Computed values

Compound  Symmetry  Case  Method  Remark  Result
CaZn2O3  P3m1  at 3 GPa  DFT (PBEsol)  doubtful  average electronic part of the relative permittivity 4.542; mean long-wavelength refractive index 2.131
Pd₆CoFe  P4/mmm  at 7.5 GPa  hybrid DFT (HSE06)  -  net magnetic moment μ 0.98 Bohr magnetons per atom
Ge3Si3N8  R3  +1.5% biaxial strain in the (0001) plane, other dimensions held  DFT (PBEsol)  -  wavenumber of the lowest-lying optical phonon at the Brillouin zone centre (negative if imaginary) 172.8 1/cm; average electronic part of the relative permittivity 5.293; mean long-wavelength refractive index 2.301; optical anisotropy Δn (ne − no) -0.006
NbInP₂O₈  C2/m  at 9 GPa  hybrid DFT (HSE06)  -  calculated bandgap 1.26 eV
Pb₂SrBaSe₄  P2/m  -  optB88-vdW  -  hole effective mass (harmonic mean over directions) 0.335 m_0
LaH₂I  R3̄m  -  HSE06+D3(BJ)  -  CBM effective mass 1.42 m_0
WNb₃O₆  R3  -  PET-OMAD-S (machine-learned potential)  -  c44 170.8 GPa; VRH Poisson's ratio 0.325; longitudinal sound velocity vl (polycrystalline) 6.745 km/s; transverse sound velocity vt of the polycrystalline aggregate 3.436 km/s; θD from the mean sound velocity 513.5 K
BaSrPt2Zn3  Cm  -  DFT (PBEsol)  -  formation energy from the elements -0.56 eV atom⁻¹
TaNiCu2  Pmmn  -  DFT (PBEsol)  -  density of electronic states g(E) within roughly 0.2 eV on either side of the Fermi level 0.551 states/eV per atom
Ni₂LaAsN  Cmcm  +3% shear strain between [001] and [010]  PBEsol+DMFT  -  largest long-lived d-shell local moment in the paramagnetic state 0.117 μ_B; max. d-shell μ_inst 1.057 μ_B; quasiparticle mass enhancement 1/Z 1.412
Ga₄InP₂As₃  Imm2  -  DFT (r2SCAN)  -  unit-cell parameter a 3.999 Å; unit-cell edge length b 20.09 Å; lattice parameter c 5.658 Å; density ρ 4.971 g/cm³; mean nearest-neighbour distance 2.419 Å
NbOBr₂I  C2  -  rev-vdW-DF2  -  volume per atom 27.5 Å3/atom
Sc4AuNi2Zn  R-3m  -  r2SCAN-L  doubtful: it includes the strain energy of another functional's geometry  formation energy from the elements -0.50 eV atom⁻¹
Au2CdSiSeTe3  P1  -  PET-MAD-S 1.6 (machine-learned potential)  -  wavenumber of the lowest-lying optical phonon at the Brillouin zone centre (negative if imaginary) 23.58 1/cm
Mo₃B₄  Immm  -  hybrid DFT (HSE06)  -  formation energy from the elements -0.45 eV atom⁻¹
HfZn₄GeO₈  C2/m  -  DFT (r2SCAN)  -  formation energy from the elements -2.13 eV atom⁻¹